formula; functional; remark; result
one S atom on free-standing monolayer 1H-WS2 with two S vacancies, one in each face and as close as they can be; rev-vdW-DF2 on r2SCAN+rVV10 geometries; "r2SCAN+rVV10 missed the one such barrier measured; bonds of the sheet break open; only between two bound sites, not for getting free; assumes that the spin changes freely; leaving the opening costs more; changing places with one of the sheet's atoms may be far easier; partly strain, at r2SCAN+rVV10's lattice constant"; through-sheet diffusion barrier measured from the landing position 3.48 eV
one V adatom on free-standing monolayer 1H-MoS2 with one Mo replaced by Nb; r2SCAN+rVV10; "not checked against measurements; assumes that the spin changes freely"; through-plane migration barrier across the sheet from the landing site 3.79 eV
one Cd atom on substrate-free monolayer 1H-MoTe2 with an isolated O_Te point defect in the top Te sublayer; r2SCAN+rVV10; not checked against measurements; "crossing barrier from the upper face to the lower face, with the landed adatom as initial state 3.12 eV; through-layer migration barrier for an atom landing on the lower face, relative to its landing site 2.74 eV"
single Pb atom on free-standing ML 1H-MoS2 with a pair of nearest-neighbour vacant S columns; rev-vdW-DF2 on r2SCAN+rVV10 geometries; not checked against measurements; through-plane migration barrier across the sheet from the landing site 3.48 eV
free-standing monolayer h-BN with a four-atom hole (one N and its three neighbours) whose 6 rim atoms each carry one H, plus one adsorbed Sr atom; RPBE on r2SCAN+rVV10 geometries; not checked against measurements; through-plane migration barrier across the sheet from the landing site 1.98 eV
one Sc atom on free-standing monolayer 1H-WSe2 with a vacancy of one W and all its six Se neighbours; HSE06+rVV10 on r2SCAN+rVV10 geometries; "not checked against measurements; the empty opening is metastable; leaving the opening costs more"; "through-plane migration barrier across the sheet from the landing site 0.00 eV; Eb for penetration through the sheet, from the most stable site 0.28 eV"
single Pb adatom on a free-standing pristine 1H-MoSe2 monolayer; r2SCAN+rVV10; "not checked against measurements; assumes that the spin changes freely"; through-plane migration barrier across the sheet from the landing site 5.53 eV
one Nb atom on free-standing monolayer 1H-MoSe2 with a vacancy of one Mo and all its six Se neighbours; r2SCAN+rVV10; "not checked against measurements; the empty opening is metastable; leaving the opening costs more"; through-plane migration barrier across the sheet from the landing site 0.79 eV
one tin atom on free-standing monolayer 1H-MoTe2 with one molybdenum vacancy; rev-vdW-DF2 on r2SCAN+rVV10 geometries; "not checked against measurements; a trap on the path costs more to leave; leaving the opening costs more"; through-plane migration barrier across the sheet from the landing site 0.63 eV
1H-MoS2 monolayer (free-standing) with two nearest-possible S vacancies on opposite faces, plus one C atom; r2SCAN+rVV10; "r2SCAN+rVV10 missed the one such barrier measured; only between two bound sites, not for getting free"; through-sheet diffusion barrier measured from the landing position 0.45 eV
one Sr atom on suspended single-layer 1H-WS2 with a vacancy cluster of one W plus its six nearest-neighbour S atoms; HSE06+rVV10 on r2SCAN+rVV10 geometries; "not checked against measurements; the empty opening is metastable; leaving the opening costs more"; through-plane migration barrier across the sheet from the landing site 0.87 eV
one phosphorus atom on suspended defect-free monolayer 1H-WS2; r2SCAN+rVV10; "r2SCAN+rVV10 missed the one such barrier measured; the atom probably desorbs more easily than it passes"; through-sheet diffusion barrier measured from the landing position 3.97 eV